DFT results

When CaNNiP (P4/nmm) is calculated with WC, the electronic DOS in a window of about ±0.2 eV centered on the Fermi energy is 0.397 states/eV per atom. When a neutral Al monovacancy in AlBN2 (R3m) (calculated in a cell of 64 atoms) is calculated with DFT-PBEsol (remark: doubtful: the moment doesn't fit the electron count, so bands are partly filled on this k-mesh), the cell spin magnetic moment is 1.884 Bohr magnetons and the largest local spin magnetic moment μ_spin is 0.275 Bohr magnetons. We ran DFT-PBEsol on the (100) surface plane of BaFe2Se4 (I4/m) (11.5 Å thick layer) and found that its calculated energy band gap is 0.00 eV. We ran DFT-PBEsol on the (110) surface plane of MnNbRuTi (F-43m) (6.5 Å thick layer) and found that its net spin moment is 0.29 μB per atom. When CaP4TiY2 (P2/m) is calculated with DFT-PBEsol, the calculated energy band gap is 0.00 eV. We ran HSE12 on the (110) surface plane of chalcopyrite N2SnZn (I-42d) (5.0 Å thick layer) and found that its ionization potential is 6.12 eV. When Br4Co3CrTe4 (P1) is calculated with optB88-vdW, the net spin moment is 0.25 μB per atom. We ran AM05 on Zn substituting for Au in BaMg2AuSi (I4mm) (1 in 5) and found that its electronic DOS in a window of about ±0.4 eV centered on the Fermi energy is 0.420 states/eV per atom. We ran DFT-PBEsol on a neutral Ge monovacancy (next to 1 Ge and 4 Ru) in Ge4La2RhRu3 (P-4m2) (calculated in a cell of 30 atoms) and found that its electronic DOS in a window of about ±0.4 eV centered on the Fermi energy is 0.593 states/eV per atom. We ran DFT-PBEsol on a C substitutional on N (next to 1 Mo and 5 Nb) in MoN4Nb3 (Amm2) (x_C = 12.5%) and found that its electronic DOS in a window of about ±0.4 eV centered on the Fermi energy is 0.152 states/eV per atom. We ran MACE-MPA-0 (machine-learned potential) on Sc6ZnCd4Si (Amm2) and found that its volume per atom is 20.9 Å³ per atom. When Ga substituting for Pb in LiPbBr3 (P21/m) (1 in 6) is calculated with DFT-HSE06, the calculated largest energy gap near the Fermi level is 1.424 eV, the calculated HOMO-LUMO energy gap ΔE_HL is 1.090 eV, the cell spin magnetic moment is 1 Bohr magnetons and the largest local spin magnetic moment μ_spin is 0.377 Bohr magnetons.